Formula	Case	Theory	Remark	Result
β-Si3N4(0001) with 6.0 NH2 and 6.0 NH per nm²	C atom (in C2H6In; bonded to 3 H and In; one of 2 alike) of the adsorbed product of the step N-H* + InMe3 → N-InMe2* + CH4, coverage 0.67 per nm²	r²SCAN ΔSCF on r²SCAN+rVV10 geometries	not checked against measurements; the product may have lower forms	C 1s core-level shift (CLS) referenced to C with 3 H and one In as bonded neighbors in the free TMIn molecule -2.03 eV; initial-state part of the C 1s shift (relative to C bonded to 3 H and In in gaseous InMe3) -1.02 eV; final-state (screening) part of the C 1s shift (relative to C bonded to 3 H and In in gaseous InMe3) -1.01 eV
amorphous InGaZnO4	Zn atom (bonded to 3 O; to 4 O without the defect; 1.99 Å from the defect) at an O vacancy (charge 0; the missing O was bonded to 2 Ga and 1 Zn; nearest metals Ga at 1.6 Å, Ga at 1.6 Å, Zn at 2.0 Å, Zn at 3.8 Å and In at 3.8 Å)	DFT (r2SCAN)	such values missed their lab check; a learned potential made the glass	⁶⁷Zn quadrupolar coupling constant C_Q -36.9 MHz; quadrupolar asymmetry 0.40